DFT results

We ran HSE06 on r2SCAN geometries on an O atom (bonded to 1 In and 2 Ga at 1.85 to 2.11 Å) in amorphous InGaZnO4 of low density (5.24 g/cm³) (defect-free, quenched sample 8) (remark: such values missed their lab check; a learned potential made the glass) and found that its ¹⁷O quadrupole coupling C_Q (eQV_zz/h) is 6.07 MHz.